DFT results

non-crystalline In-Zn oxide of metal composition In:Zn = 2:1, O atom (bonded to 4 Zn; 3.02 Å from the defect) at two interstitial H from a split H2 (charge 0; as one H on metal and a hydroxyl; the metals nearest to either H are Zn at 1.6 Å, Zn at 1.7 Å, In at 2.6 Å, Zn at 2.6 Å and In at 2.6 Å) | r2SCAN (remark: not checked against measurements; a learned potential made the glass; with the core hole its sign may differ) | initial-state O 1s core-level binding energy shift relative to the O average in the defect-free film: 0.17 eV | O 1s BE shift (initial state only, same atom, defective minus pristine): -0.24 eV
amorphous In-Ga oxide (In:Ga = 2:1), O atom (bonded to 3 In; to 3 In and 1 Ga without the defect; 1.57 Å from the defect) at interstitial H (charge +1; as a hydroxyl; nearest metals In at 2.3 Å, In at 2.5 Å, In at 2.8 Å, In at 2.8 Å and In at 2.8 Å) | r2SCAN (remark: not checked against measurements; a learned potential made the glass; without the cell's charged background, about 0.2 eV higher per unit of positive charge; with the core hole its sign may differ) | initial-state O 1s core-level binding energy shift relative to the O average in the defect-free film: -0.25 eV | O 1s BE shift (initial state only, same atom, defective minus pristine): -0.21 eV
non-crystalline Ga-Zn oxide of metal composition Ga:Zn = 1:1, O atom (bonded to 3 Ga; 3.64 Å from the defect) at interstitial H (charge -1; as H on metal; nearest metals Zn at 1.6 Å, Zn at 2.0 Å, Zn at 3.2 Å, Ga at 3.2 Å and Zn at 3.5 Å) | r2SCAN (remark: not checked against measurements; a learned potential made the glass; usually not the lowest form at this charge; without the cell's charged background, about 0.2 eV higher per unit of positive charge; with the core hole its sign may differ) | initial-state O 1s core-level binding energy shift relative to the O average in the defect-free film: 0.08 eV | O 1s BE shift (initial state only, same atom, defective minus pristine): 0.06 eV
non-crystalline Ga-Zn oxide of metal composition Ga:Zn = 2:1, O atom (bonded to 2 Ga and 1 Zn; 3.14 Å from the defect) at an O vacancy with one H 2.0 Å away (charge -1; as H on metal; the missing O was bonded to 2 Ga and 2 Zn; the metals nearest to the vacant site are Ga at 1.5 Å, Zn at 1.6 Å, Ga at 2.0 Å, Zn at 2.7 Å and Zn at 2.8 Å) | r2SCAN (remark: not checked against measurements; a learned potential made the glass; metals trap two of the electrons; without the cell's charged background, about 0.2 eV higher per unit of positive charge; with the core hole its sign may differ) | initial-state O 1s core-level binding energy shift relative to the O average in the defect-free film: -0.10 eV | O 1s BE shift (initial state only, same atom, defective minus pristine): -0.30 eV